DFT results

tin diffusion along the CSL heterointerface of Cu(111) and β-phase Si<sub>3</sub>N<sub>4</sub>(0001), 9:1 coincidence cell, rotation angle 0°, Si<sub>3</sub>N<sub>4</sub> strained by -0.3% and -0.3% / PBEsol (remark: the same calculation in r2SCAN missed its lab check; an idealized interface) / energy of substitutional Sn above the most favourable Sn configuration there: 0.00 eV / ΔE(Sn_Cu–V_Cu) vs. the lowest-energy Sn configuration there: 0.32 eV / excess energy of interstitial or interstitialcy Sn over the most favorable Sn state there: 0.66 eV